V_N–H complex near the Al2O3/GaN(0001) interface, 1.5 Å from the Al2O3/Ga-face GaN(0001) interface (interface 1), on the GaN side / HSE06 (remark: one site in one model; the passivant doesn't stay bonded at the defect; includes a wider rearrangement of the stack; its depth differs with its charge; this method missed its lab check) / +4/+2 trap level above the GaN valence band edge: 1.48 eV / +2/0 trap level above the GaN valence band edge: 2.60 eV
N vacancy with added H near the interface of Si3N4 on the polar faces of GaN, 1.5 Å deep in a-Si3N4 on Ga-face GaN (0001), interface 1 / TASK (remark: one site in one model; a metastable level in HSE06; the passivant doesn't stay bonded at the defect; the defect moves or rebonds away from this site; the same calculation in HSE06 missed its lab check) / +2/+1 trap level above the GaN valence band edge: 1.69 eV
near-interface interstitial H atom in the SiO2-on-GaN(1-100) stack, 4.6 Å inside a-SiO2 from interface 1, coordinated by 1 O (q = +1) or 1 Si (q = -1) / HSE06 (remark: one site in one model; one charge is only metastable; its depth differs with its charge; this method missed its lab check) / +1/0 trap level above the GaN valence band edge: 4.48 eV / E_CBM(GaN) − ε(+1/0): -1.27 eV / (+1/0) charge transition level above the a-SiO2 VBM: 5.52 eV / (+1/0) charge transition level below the CBM of amorphous SiO2: 1.95 eV / +1/-1 trap level above the GaN valence band edge: 3.58 eV / E_CBM(GaN) − ε(+1/-1): -0.37 eV
interstitial H near the interface of Al2SiO5 on GaN(0001), 2.3 Å into the amorphous Al2SiO5 from interface 2, the N face, (000-1), of GaN against Al2SiO5, bonded to 2 O at charge +1, bonded to 1 Al at charge -1 / HISS (remark: one site in one model; the same calculation in HSE06 missed its lab check) / +1/-1 trap level above the GaN valence band edge: 3.06 eV